MgBe4CN2 in R-3m / DFT-PBE / magnetic moment: 0.00 μB per atom
NbBr2Cl2 in Cm / r2SCAN+D4 / magnetic moment: 0.00 μB per atom
CuZn2BS4 in I-42m / DFT-r2SCAN / magnetic moment: 0.00 μB per atom
InKS4Zr in P21/m, no. 11 / DFT-PBE / magnetic moment: 0.00 μB per atom
Cl2HoO2Sc in Pmma, no. 51 / r2SCAN+rVV10 (remark: 4f moments left out) / magnetic moment: 0.00 μB per atom
CoFeS2 in Pccm, no. 49 / r2SCAN+rVV10 / magnetic moment: 0.00 μB per atom
NaNiO3 in P2/m / r2SCAN+U / magnetic moment: 0.22 μB per atom
CsSe4SnV in P-1, no. 2 / r2SCAN+rVV10 / magnetic moment: 0.00 μB per atom
Br6Cs2NbV in P-3m1, no. 164 / r2SCAN+U / magnetic moment: 0.00 μB per atom
Hf(SeO3)2 in P-3 / r2SCAN+rVV10 / magnetic moment: 0.00 μB per atom
C5HfTa4 in I4/m, no. 87 / DFT-PBE / magnetic moment: 0.00 μB per atom
AlB3O6 in C2, no. 5 / DFT-r2SCAN / magnetic moment: 0.00 μB per atom
Cd2O4V in P42/ncm, no. 138 / r2SCAN+U / magnetic moment: 0.00 μB per atom
BaCu2O4 in I41/a, no. 88 / DFT-r2SCAN / magnetic moment: 0.00 μB per atom
Cd2O4Si in Fddd, no. 70 / r2SCAN+rVV10 / magnetic moment: 0.00 μB per atom
Li2NiO4Tc in P2/m, no. 10 / r2SCAN+U / magnetic moment: 0.00 μB per atom